According to r2SCAN molecular dynamics, the recoil ejection of HfF2 from the surface of reconstructed bare monoclinic HfO$_2$(001) with 2.8 nm⁻² of O sites then each taken by 2 F (HfF$_2$ (bridging ligands included) given a 21.6 eV kick normal to and out of the surface, 4 Hf-O and 2 F-Hf bonds to the surface, Hf lying 1.21 Å below the top atom, 1.06 nm² lateral cell, 0 K, one MD run, desorbing fragment = kicked atoms with retained ligands, minus any fragments that broke loose) has a drag-back force on the escaping fragment at 13.4 fs of 6.45 eV/Å, a drag-back force on the escaping fragment at 24.27 fs of 6.66 eV/Å, a drag-back force on the escaping fragment at 38.31 fs of 6.00 eV/Å, a drag-back force on the escaping fragment at 55.64 fs of 5.29 eV/Å, a drag-back force on the escaping fragment at 73.23 fs of 3.56 eV/Å and a drag-back force on the escaping fragment at 92.89 fs of 2.73 eV/Å.